At the r2SCAN+rVV10 level, a surface O atom (bonded to 2 La, and to Zr of the adsorbate; 0.3 Å below the adsorbate-free surface's top heavy atom) beside the adsorbed product of the step O-H* + Zr(NMe2)4 → O-Zr(NMe2)3* + HNMe2 on hydroxylated hexagonal La2O3(0001) surface at a coverage of 10.0 OH nm⁻² (surface coverage 0.83 nm⁻²) (remark: one of several forms of this termination; the surface is metastable, as it has a lower form; the product may have lower forms) shows a shortest O–La bond of 2.38 Å, a distance from O to its farthest bonded La neighbor of 2.41 Å and an O(surface)-Zr(adsorbate) bond distance of 2.00 Å.